Computed values

alpha-Al2O3, oxygen-site phosphorus, charge +5, P relaxed off the site, like an interstitial beside a vacancy, no free-carrier scattering, averaged over directions; HSE06 (partly with r²SCAN force constants) + T-matrix and Boltzmann transport (remark: the same calculation in r2SCAN missed its lab check on dopants that give free carriers; the defect's scattering is probably a little low); defect density required to reduce the lattice thermal conductivity by 10% at 300 K: 1.3e+19 cm⁻³; defect density required to reduce the lattice thermal conductivity by 50% at 300 K: 1.8e+20 cm⁻³
diamond (C), zinc interstitial, neutral; PBEsol (partly with r²SCAN force constants) + T-matrix and Boltzmann transport (remark: the same calculation in r2SCAN missed its lab check; from a small supercell, whose images affect the defect strongly); defect density required to reduce the lattice thermal conductivity by 10% at 300 K: 9.4e+17 cm⁻³; defect density required to reduce the lattice thermal conductivity by 50% at 300 K: 1.4e+19 cm⁻³
β-Ga2O3, oxygen-site chlorine, threefold (two octahedral Ga neighbors) O site, charge +1, no free-carrier scattering, averaged over directions; PBEsol (partly with r²SCAN force constants) + T-matrix and Boltzmann transport (remark: the same calculation in r2SCAN missed its lab check on dopants that give free carriers; the defect's scattering is probably a little low); defect density required to reduce the lattice thermal conductivity by 10% at 300 K: 9.4e+19 cm⁻³
wurtzite InN, indium-site magnesium, charge -1, no free-carrier scattering, averaged over directions; HSE06 (partly with r²SCAN force constants) + T-matrix and Boltzmann transport (remark: the same calculation in r2SCAN missed its lab check on dopants that give free carriers; the defect's scattering is probably a little low); defect density required to reduce the lattice thermal conductivity by 10% at 300 K: 7e+18 cm⁻³; defect density required to reduce the lattice thermal conductivity by 50% at 300 K: 1.5e+20 cm⁻³
cubic BAs (F-43m), interstitial Ni, neutral; HSE06 (partly with r²SCAN force constants) + T-matrix and Boltzmann transport (remark: the same calculation in r2SCAN missed its lab check); defect density required to reduce the lattice thermal conductivity by 10% at 300 K: 1.2e+18 cm⁻³; defect density required to reduce the lattice thermal conductivity by 50% at 300 K: 1.2e+19 cm⁻³
4H-SiC (P63mc), Sb on C's site, 4H polytype, hexagonal (h) C site, neutral, 1 unpaired electron, averaged over directions; HSE06 (partly with r²SCAN force constants) + T-matrix and Boltzmann transport (remark: the same calculation in r2SCAN missed its lab check; leaves out scattering by the defect's spin or reorientation; from a small supercell, whose images affect the defect strongly); defect density required to reduce the lattice thermal conductivity by 10% at 300 K: 9.5e+17 cm⁻³; defect density required to reduce the lattice thermal conductivity by 50% at 300 K: 3.1e+19 cm⁻³
zinc-blende InAs (F-43m), hydrogen interstitial, charge +1, no free-carrier scattering; r²SCAN + T-matrix and Boltzmann transport (remark: this method missed its lab check on dopants that give free carriers; the defect's scattering is probably a little low; the host's gap nearly or wholly closes in this functional; rough, as an atom is too loosely held to be harmonic); defect density required to reduce the lattice thermal conductivity by 10% at 300 K: 5.3e+18 cm⁻³; defect density required to reduce the lattice thermal conductivity by 50% at 300 K: 1.1e+20 cm⁻³
ZB InP, indium-site erbium, neutral; r²SCAN + T-matrix and Boltzmann transport (remark: this method missed its lab check); defect density required to reduce the lattice thermal conductivity by 10% at 300 K: 2e+18 cm⁻³; defect density required to reduce the lattice thermal conductivity by 50% at 300 K: 4.6e+19 cm⁻³
zinc-blende GaAs, vacancy on the Ga sublattice, charge -3, no free-carrier scattering; PBEsol (partly with r²SCAN force constants) + T-matrix and Boltzmann transport (remark: the same calculation in r2SCAN missed its lab check on dopants that give free carriers; the defect's scattering is probably a little low; the change in the bonds probably reaches beyond the atoms calculated; from a small supercell, whose images affect the defect strongly; a lower structure may have been missed; this charge state may not be the stable one); defect density required to reduce the lattice thermal conductivity by 10% at 300 K: 4.7e+18 cm⁻³; defect density required to reduce the lattice thermal conductivity by 50% at 300 K: 6.8e+19 cm⁻³
zincite (ZnO), zinc-site zirconium, charge +2, no free-carrier scattering, averaged over directions; PBEsol (partly with r²SCAN force constants) + T-matrix and Boltzmann transport (remark: the same calculation in r2SCAN missed its lab check on dopants that give free carriers; the defect's scattering is probably a little low; the change in the bonds probably reaches beyond the atoms calculated); defect density required to reduce the lattice thermal conductivity by 10% at 300 K: 1.1e+19 cm⁻³; defect density required to reduce the lattice thermal conductivity by 50% at 300 K: 2.2e+20 cm⁻³
β-Si3N4 (P63/m), Mn on Si's site, charge -2, 5 unpaired electrons, no free-carrier scattering, averaged over directions; r²SCAN + T-matrix and Boltzmann transport (remark: this method missed its lab check on dopants that give free carriers; the defect's scattering is probably a little low; leaves out scattering by the defect's spin or reorientation; may not be converged in the phonon mesh; this method makes the pure crystal's conductivity far too high; a defect's relative effect may be much too large); defect density required to reduce the lattice thermal conductivity by 10% at 300 K: 2.7e+18 cm⁻³; defect density required to reduce the lattice thermal conductivity by 50% at 300 K: 4.2e+19 cm⁻³
rutile SnO2 (P42/mnm), B on Sn's site, charge -1, B relaxed off the site, like an interstitial beside a vacancy, no free-carrier scattering, averaged over directions; HSE06 (partly with r²SCAN force constants) + T-matrix and Boltzmann transport (remark: the same calculation in r2SCAN missed its lab check on dopants that give free carriers; the defect's scattering is probably a little low); defect density required to reduce the lattice thermal conductivity by 10% at 300 K: 1.1e+19 cm⁻³; defect density required to reduce the lattice thermal conductivity by 50% at 300 K: 1.5e+20 cm⁻³